{"compound": "clean (010)-oriented NiSi surface (Pnma convention, b shorter than a and c)", "system": "Cl atom (bonded to Si, and to Ni of the surface) of intact adsorbed SiH3Cl, surface coverage 0.89 nm⁻²", "method": "r2SCAN+rVV10", "remark": "the thin slab distorts; the surface is metastable, as it has a lower form; partly dissociated, with a bond stretched by over 18%; at best metastable, as a reacted form is lower", "length of the Cl–Si bond [Å]": 2.48, "adsorbate–surface Cl–Ni bond length [Å]": 2.31, "height relative to the topmost heavy atom of the surface before adsorption [Å]": 2.1}
{"compound": "dried amorphous SiO₂ surface with strained, exposed Si and a free OH density of 1.4 nm⁻²", "system": "Cl atom (bonded to Si of the surface) of reacted AlCl3 (split into AlCl2 (on O) and Cl (on Si)), surface coverage 0.69 nm⁻²", "method": "r2SCAN+rVV10", "remark": "one small patch, and a learned potential made the glass; the surface is metastable, as it has a lower form; other products may be lower", "adsorbate–surface Cl–Si bond length [Å]": 2.02, "height relative to the topmost heavy atom of the surface before adsorption [Å]": 0.5}
{"compound": "F-covered Si(100)-p(2×1) with all dimers doubly occupied (one F per dimer Si)", "system": "Cl atom (bonded to Si of the surface; one of 2 alike) of reacted Cl2 (split into 2 × Cl (on Si)), surface coverage 0.85 nm⁻²", "method": "r2SCAN+rVV10", "remark": "other products may be lower", "adsorbate–surface Cl–Si bond length [Å]": 2.03, "height relative to the topmost heavy atom of the surface before adsorption [Å]": 0.7}
{"compound": "bare Ru(0001) surface", "system": "Cl atom (in Cl3Si; bonded to Si, and to Ru of the surface; one of 2 alike) of reacted SiCl4 (split into Cl3Si (on Ru) and Cl (on Ru)), surface coverage 0.99 nm⁻²", "method": "r2SCAN+rVV10", "remark": "other products may be lower", "length of the Cl–Si bond [Å]": 2.18, "adsorbate–surface Cl–Ru bond length [Å]": 2.52, "height relative to the topmost heavy atom of the surface before adsorption [Å]": 2.5}